With DFT-PBEsol, we obtain for Rb2Cs2Zn4As3P (Cm) an isotropic aggregate V_P of 3.770 km s⁻¹, an aggregate shear-wave velocity V_S of 2.253 km s⁻¹ and a Debye temperature (elastic) of 243.9 K.
Calculations on W3Al (Pm-3n) with PET-OMAD-S (machine-learned potential) yield an isotropic aggregate V_P of 5.153 km s⁻¹, an aggregate shear-wave velocity V_S of 2.857 km s⁻¹ and a Debye temperature (elastic) of 382.4 K.
With hybrid DFT (HSE06), we obtain for Sc2Ti2SiGe (Imma) an isotropic aggregate V_P of 6.738 km s⁻¹, an aggregate shear-wave velocity V_S of 3.877 km s⁻¹ and a Debye temperature (elastic) of 486.9 K.
With MACE-MPA-0 (machine-learned potential), we obtain for RbPN2 (Fd-3m) an isotropic aggregate V_P of 8.266 km s⁻¹, an aggregate shear-wave velocity V_S of 4.893 km s⁻¹ and a Debye temperature (elastic) of 675.5 K.